First-principles data

Calculations on a trigonal In₂NAs(11-20) slab [P3m1] (7.7 Å film) with DFT-PBEsol yield a mean distance to the nearest neighbour of 2.236 Å, a distance between the film's outermost nuclei of 7.175 Å and a shortest distance between two atoms of 2.071 Å. Calculations on orthorhombic Ta₂NbWMo₂ [Cmm2] with r2SCAN+D3(BJ)-ATM yield a density of states within about 0.4 eV of the Fermi level of 0.674 states/eV per atom. With LAK, we obtain for substitutional Zr on the La site (15-fold site) in orthorhombic LaSi [Cmcm] (25% Zr) a density of states within about 0.4 eV of the Fermi level of 0.614 states/eV per atom. Calculations on a (001) surface slab of Sc₂InN₃ (about 10 Å thick ({110} on the underlying cubic axes)) with DFT-PBEsol yield a lattice constant a of 3.220 Å, a lattice constant b of 4.539 Å, a mean distance to the nearest neighbour of 2.136 Å and a height between the outermost atoms of 8.040 Å. With DFT-r2SCAN, we obtain for orthorhombic WMoPt₂ [Pmm2] a lattice constant a of 2.735 Å, a lattice constant b of 4.481 Å and a lattice constant c of 4.956 Å. Calculations on a trigonal SnO₂(0001) slab [P3₂21] (10.6 Å film) with PET-OMat-S+D3(BJ) (machine-learned potential) yield a surface energy of 0.87 J/m². With DFT-PBE, we obtain for rhombohedral Sb₃As₅ [R3m] a bulk modulus of 38 GPa. With DFT (LDA), we obtain for substitutional S on the N site in cubic Ga₄PN₃ [P-43m] (1 in 12) (remark: doubtful) a substitution energy of -0.25 eV. With DFT-PBE, we obtain for orthorhombic BaCaF₂Cl₂ [Imma] a mean distance from Ba to its 4 nearest neighbours of 2.721 Å. Calculations on P substituting for Si in Ti2Pt2GeSi [R3m] (1 in 4) with DFT-PBEsol yield a substitution energy of 0.94 eV. Calculations on a rhombohedral Rb₂O(11-20) slab [R-3m] (10.7 Å film) with DFT-PBE yield a surface energy of 0.24 J/m². With HSEsol, we obtain for monoclinic HfTiSSe₃ [C2/m] a computed band gap of 0.28 eV. With DFT (LDA), we obtain for rhombohedral InAlO₃ [R32] a volume of 10.3 Å³ per atom. Calculations on a neutral As vacancy in Al2PAs [P-4m2] (64-atom cell) with DFT-HSE06 (remark: doubtful) yield a computed widest gap near the Fermi level of 0.631 eV. Calculations on the (100) surface of TiMo [Cmmm] (7.8 Å film) with DFT-r2SCAN yield a density of states within about 0.2 eV of the Fermi level of 1.166 states/eV per atom. With DFT-r2SCAN, we obtain for trigonal FeCoSi [P-3m1] (under -1.2% of biaxial strain in the (0001) plane (on the ordered crystal's own axes)) a density of states within about 0.4 eV of the Fermi level of 0.317 states/eV per atom, a spin polarisation near the Fermi level of 38.47 % and a largest spin moment on one atom of 2.914 μB. Calculations on trigonal Mo₄SeTe₇ [P3m1] with LAK yield a computed widest gap near the Fermi level of 0.575 eV and a computed gap between filled and empty levels of 0.575 eV. With DFT-PBE, we obtain for the (100) surface of GaAl4P5 [Imm2] (3.9 Å film) an electron affinity of 3.72 eV. With PET-MAD-S 1.6 (machine-learned potential), we obtain for a rhombohedral InAlBi₂(11-20) slab [R-3m] (8.5 Å film) a surface energy of 0.35 J/m². Calculations on corundum-type In2O3 [R-3c] with MACE-MPA-0+D3(BJ) (machine-learned potential) yield an energy of formation of -1.80 eV per atom. Experimentally, it has a formation enthalpy of -925.92 kJ/mol, or -1.9193 eV/atom (α, 298 K). Calculations on a neutral missing Pb atom in tetragonal SnPbSi₂Ge₄ [I-4] (32-atom cell, from the pure elements) with MACE-MPA-0 (machine-learned potential) yield a defect formation energy of 1.30 eV. Calculations on a free-standing 2D crystal of trigonal HfSeTe [P3m1] (1 layer) with MS2 yield a work function of 4.88 eV. Calculations on tetragonal Ni₃IrGe₂Si₂ [I4mm] with DFT-PBE yield a lattice constant a of 4.632 Å, a lattice constant c of 9.808 Å, a density of 8.993 g/cm³, a mean distance to the nearest neighbour of 2.429 Å and a shortest distance between two atoms of 2.397 Å. Calculations on Sn substituting for Ge in ThGeTe [I4/mmm] (10% Sn) with DFT-r2SCAN (remark: doubtful) yield a density of states within about 0.4 eV of the Fermi level of 0.204 states/eV per atom.